First-principles data

Within HSE, an As dangling bond (backed by two Ga and one Al) with added NH2 near the interface of Al2O3 on As-terminated GaAs(001) (1.0 Å into the GaAs from interface 2, the lower As-terminated (001) face of GaAs against Al2O3) (remark: one site in one model; the site was built around H, so may be tight; a lower structure may be missing; the passivant also bonds to other atoms; not checked against measurements) is found to have a ΔEb (positive if bound) relative to a free NH2 radical for EF = E_VBM(GaAs) of 1.71 eV, an E_bind (gas-phase NH2 radical reference, >0 = bound), EF at midgap of GaAs of 2.33 eV and a NH2 binding energy (positive = bound), free-radical reference, Fermi level at the bottom of the GaAs conduction band of 2.63 eV.